{"compound": "reaction intermediate of MoOCl₃ + Al(C₂H₅)₃ → MoO(C₂H₅)Cl₂ + Al(C₂H₅)₂Cl (ligand exchange, gas phase)", "system": "doublet, with both the old and the new bonds, off the path", "method": "ωB97X-D3(BJ)", "aluminum–chlorine distance for the bond that the reaction forms [Å]": 2.24, "Al-Cl MBO (bond formed on reaction)": 0.65}
{"compound": "the product complex of the gas-phase ligand exchange RhCl3 + Al(N(CH3)2)3 → Rh(N(CH3)2)Cl2 + Al(N(CH3)2)2Cl", "system": "singlet", "method": "ωB97X-D3(BJ)", "aluminum–chlorine distance for the bond that the reaction forms [Å]": 2.12, "Al-Cl MBO (bond formed on reaction)": 1.14}
{"compound": "post-reactive complex for WHCl₅ + AlH₃ → WH₂Cl₄ + AlH₂Cl (ligand exchange, gas phase)", "system": "spin multiplicity 1", "method": "ωB97X-D3(BJ)", "aluminum–chlorine distance for the bond that the reaction forms [Å]": 2.25, "Al-Cl MBO (bond formed on reaction)": 0.72}
{"compound": "the reactant complex of the gas-phase ligand exchange HfH3Cl + AlH3 → HfH4 + AlH2Cl", "system": "singlet", "method": "ωB97X-D3(BJ)", "aluminum–chlorine distance for the bond that the reaction forms [Å]": 4.40, "Al-Cl MBO (bond formed on reaction)": 0.00}